Crystal & Case & Functional & Remark & Number of contacts per unit area between film Zr and electrode Pt atoms [per nm²] & Minimum Zr(film)–Pt(electrode) interatomic distance d$_{min}$ [Å] & Mean separation of film Zr and electrode Pt atoms in contact across the interface [Å] \\
\hline
a shorted capacitor of polar (Pca21) Hf0.5Zr0.5O2 (111) between Pt(111) electrodes & 6 cation planes thick, ordered alloy, fcc Pt strained to fit the film, abrupt single-domain model, polarization counted from cubic fluorite, with 1/2 O added for each outermost cation at its top interface, polarized toward the top interface, at the interface that the polarization points toward & r2SCAN+rVV10 & not checked against measurements; an electrode reconstructed; the film became distorted at an interface; the film reconstructed here & 11.0 & 3.28 & 3.49 \\